Calculated properties

Task: estimate the GGA-PBEsol result for Sr₂ZrNbO₆ (Fm3̄m) (remark: doubtful: the cell and its end members may not have kept one structure).
Answer: formation energy referenced to the Pm3̄m phases of SrNbO₃ and SrZrO₃ 15.47 meV per atom